| formula | symmetry | system | theory | remark | result | experiment |
|---|---|---|---|---|---|---|
| Ca3P2 | P-3m1 | - | GLLB-SC | - | mean electron effective mass 0.60 electron masses | - |
| ZnHgSeTe | R3m | - | SevenNet-0 (machine-learned potential) | - | lowest optical phonon at the zone centre (negative if imaginary) 32.32 cm⁻¹ | - |
| Ti2HfBa3O9 | Pmm2 | +0.8% biaxial strain in the (001) plane | WC | doubtful | hole mass (harmonic mean over directions) 1.216 m_e | - |
| BiAgCd2O4 | Pmc21 | - | MACE-MPA-0 (machine-learned potential) | without LO-TO splitting | highest zone-center phonon frequency 486 cm⁻¹ | - |
| GdAu4Al8Si | I4/mmm | - | PBE+U | - | formation energy -0.50 eV per atom | - |
| Nb3TaSb4 | C2 | - | GGA-PBE | doubtful: it includes the strain energy of another functional's geometry | formation energy -0.06 eV per atom | - |
| AlGa5N5P | P3m1 | +4.5% biaxial strain in the (0001) plane, other dimensions held | PET-OMAD-S (machine-learned potential) | - | energy relative to the unstrained cell 52.53 meV/atom; mean in-plane stress, positive in tension 13.60 GPa | - |
| calcite-type ZnCO3 | - | +1% biaxial strain in the (0001) plane | GGA-PBEsol | - | strain normal to the (0001) plane -1.030 % | - |
| h-BN | P63/mmc | -2% biaxial strain in the (0001) plane | rev-vdW-DF2 | - | lattice constant a 2.461 Å; lattice constant c 6.563 Å; density 2.393 g/cm³; mean distance to the nearest neighbour 1.421 Å; shortest distance from B to its first shell of neighbours 1.421 Å; longest distance from B to its first shell of neighbours 1.421 Å | unstrained BN (hexagonal (h-BN), P63/mmc): a = 2.504, c = 6.666 Å; unstrained BN (layered, graphite-like, P63/mmc): density 2.25 g/cm³ |
| TaRhSr4O8 | C2/m | +6.75% shear strain between [100] and [010] | GGA-PBEsol | - | mean distance to the nearest neighbour 2.112 Å; shortest distance from Ta to its first shell of neighbours 1.939 Å; longest distance from Ta to its first shell of neighbours 1.993 Å | - |
| ZrTiO4 | I-4m2 | -1.6% biaxial strain in the (001) plane | GGA-PBEsol | - | volume 12.7 Å³ per atom | - |
| GeSnBr2I2 | R3m | -1.2% uniaxial strain along [1-100] | rev-vdW-DF2 | - | calculated smallest direct gap 1.743 eV | - |
| AlGaIn4N6 | Cm | - | r2SCAN meta-GGA | - | hole mass (harmonic mean over directions) 0.324 m_e | - |
| hexagonal Y2O3 | P-3m1 | - | revPBE | - | calculated smallest direct gap 4.513 eV | Y2O3 (Ia-3): band gap 5.6 eV (approximate value) |
| GaYO3 | R-3c | on the lattice of YAlO3 | HSE06 hybrid DFT | - | calculated smallest direct gap 6.759 eV | - |
| In3CaNaP4 | P-43m | on the lattice of NaSrIn3P4 | HSEsol | - | calculated smallest direct gap 0.841 eV | - |
| NiAgIn | P3m1 | -2% uniaxial strain along [1-100] | GGA-PBEsol | - | mean transverse strain 0.925 % | - |
| Ni6FeMn | P4/mmm | +1.5% biaxial strain in the (100) plane, other dimensions held | MEAM (force field) | - | energy relative to the unstrained cell 6.071 meV/atom; mean in-plane stress, positive in tension 5.543 GPa | - |
| tetragonal perovskite TaSrNO2 | - | +2.4% biaxial strain in the (001) plane | GGA-PBEsol | - | strain normal to the (001) plane -1.034 % | - |
| Nb4AsP3 | Pmm2 | -1% biaxial strain in the (001) plane | r2SCAN meta-GGA | - | calculated band gap 0.00 eV | - |
| PbSe | Fm-3m | on the lattice of PbS | PET-OMAD-S (machine-learned potential) | - | shear modulus (Hill average) 25.29 GPa; Young's modulus (Hill average) 68.39 GPa; elastic constant C11 197.3 GPa; elastic constant C12 16.80 GPa; elastic constant C44 6.61 GPa; Poisson's ratio (Hill average) 0.352 | unstrained PbSe (Fm-3m): shear modulus 25.3 GPa (300 K, from measured sound speeds, ultrasonic pulse-echo), Poisson's ratio 0.27 (polycrystal); unstrained PbSe (clausthalite, Fm-3m): Young's modulus 66.9 GPa; unstrained PbSe (cubic, Fm-3m): C12 19 GPa, C44 15.53 GPa (single crystal, 298 K); unstrained PbSe (rock salt, Fm-3m): C11 123.7 GPa (298 K) |
| Mg2SiGeO6 | R3 | +1.5% biaxial strain in the (0001) plane | rigid-ion Morse (force field) | - | energy relative to the unstrained cell 6.411 meV/atom; mean in-plane stress, positive in tension 6.972 GPa | - |
| PtHfS4 | P3m1 | on the lattice of HfSnS4 | PET-OMat-S+D3(BJ) (machine-learned potential) | - | elastic constant C44 5.13 GPa; Poisson's ratio (Hill average) 0.194 | - |
| Nb3MoO8 | Cm | at 6 GPa | r2SCAN meta-GGA | - | density of states within about 0.4 eV of the Fermi level 0.228 states/eV per atom | - |
| ZnHgS2 | P63mc | - | r2SCAN meta-GGA | - | bulk modulus 66 GPa | - |
| TaTi2C2N | I4mm | - | SCAN | - | density of states within about 0.2 eV of the Fermi level 0.325 states/eV per atom | - |
| Mo4CP2 | P-62m | - | GGA-PBEsol | - | density of states within about 0.4 eV of the Fermi level 0.591 states/eV per atom | - |
| TiHfSn2O6 | I4mm | at 8 GPa | RPBE | - | volume 13.2 Å³ per atom | - |
| Ge3HfO8 | Immm | +1.5% uniaxial strain along [010], other dimensions held | GGA-PBE | - | calculated band gap 1.55 eV | - |
| GeZr2O6 | C2 | - | MACE-MPA-0 (machine-learned potential) | - | lowest optical phonon at the zone centre (negative if imaginary) 71.11 cm⁻¹ | - |
| LiF | Fm-3m | at 10 GPa | GW (G₀W₀@PBE) | - | calculated smallest direct gap 14.88 eV | LiF (Fm-3m) at ambient pressure: band gap 14.2 eV (single crystal, direct) |
| GeSi2N4 | P21/m | - | DFT-LDA | - | lattice constant a 7.701 Å; lattice constant b 2.950 Å; lattice constant c 7.732 Å; density 4.021 g/cm³; mean distance to the nearest neighbour 1.740 Å; β of the conventional cell 119.6 ° | - |